Simulation summary

Calculations on Ca6O8Sn (space group Fm-3m) with HSE06 hybrid DFT yield a formation energy per atom of -2.78 eV per atom.